DFT results

amorphous Ga2O3, O atom (bonded to 3 Ga; 2.50 Å from the defect) at an O vacancy (charge 0; the missing O was bonded to 3 Ga; nearest metals Ga at 1.4 Å, Ga at 1.5 Å, Ga at 2.3 Å, Ga at 3.3 Å and Ga at 3.3 Å) | r²SCAN (remark: such values missed their lab check; a learned potential made the glass) | C_Q (e²qQ/h) of ¹⁷O -4.56 MHz | η (EFG) 0.86
hexagonal La2O3 (P-3m1), Hf on La's site next to Y on La's site, charge 0, spin 1/2, about C1 symmetry, nucleus: La with 7 O at 2.37 to 3.11 Å, 3.62 Å from the atom with the most spin | PBEsol on HSE06 geometries | N↑ − N↓ in the atom's Voronoi cell 0.122 electrons
copper segregated at the W(001)∥TiN(001) coincidence interface, substituting on the most compressed W site, one solute atom per 0.80 nm², matched at 8:9 surface cells, rotated by 45°, TiN strained by -0.2% and -0.2% | r²SCAN (remark: not checked against measurements; an idealized interface, with no sites tried inside the TiN) | dopant or impurity segregation energy, bulk W substitutional site as zero (negative if trapped) -1.74 eV
iodine loss from adsorbed SiClI (SiClI* → SiCl* + I*) on the Ni/Si-terminated NiSi(010) slab with bulk axes b < a < c | rev-vdW-DF2 (remark: not checked against measurements) | reaction energy with each species adsorbed separately -0.35 eV
isolated slab with 6 metal-atom layers built from bulk P21/c ZrO2 in the (001) orientation, 2×1 cell, bare, doped with 2 Nd for Zr and 1 O vacancy per 54 Å² cell, dopants in the middle layers | r2SCAN on r2SCAN+rVV10 geometries (remark: not checked against measurements; the doped film is only metastable; includes a rearrangement of a face) | Nd substitution energy, hexagonal Nd2O3 consumed and monoclinic ZrO2 produced 0.326 eV per Nd | absolute difference in vacuum-level step between the doped and undoped films 0.56 eV
Pbcn-phase HfO2 with Y and V substituting 3.12% and 3.12% of the cations, respectively, stress-free, one quasi-random Hf30YVO64 cell | PBEsol (remark: not checked against measurements) | total energy difference with respect to the polar Pca2_1 polymorph 49.3 meV per formula unit
shorted capacitor of tetragonal (P4mm) BaTiO3 (001) between Ru(0001) electrodes, 11 cation planes thick, ending in TiO2, hcp Ru strained to fit the film, abrupt single-domain model, planes counted from the interface that the polarization points away from | r2SCAN+rVV10 (remark: not checked against measurements) | mean Bader charge per cation in cation plane 1 2.10 e | mean Bader charge per cation in cation plane 2 1.56 e | mean Bader charge per cation in cation plane 3 2.28 e | mean Bader charge per cation in cation plane 4 1.56 e | mean Bader charge per cation in cation plane 5 2.29 e | mean Bader charge per cation in cation plane 6 1.56 e
β-Si3N4(0001) terminated with 6.0 NH2 and 6.0 NH groups per nm², reaction N-SiH2(NEt2)* + NH3 + NH3 → N-SiH2(NH2)* + HNEt2 + NH3 (co-reactant's ligand exchange; following N-H* + SiH2(NEt2)2 → N-SiH2(NEt2)* + HNEt2; the grafted Si is bonded to one NH of the surface), 1.50 nm² cell | rev-vdW-DF2//r2SCAN+rVV10 (remark: not checked against measurements) | coadsorption energy of the two molecules before reaction (negative when bound) -0.66 eV | energy of reaction ΔEr (reactants and products both separated) 0.13 eV | net energy change for adsorption plus surface reaction, starting from separated reactants and excluding product desorption -0.58 eV | energy of desorption of both gaseous products 0.72 eV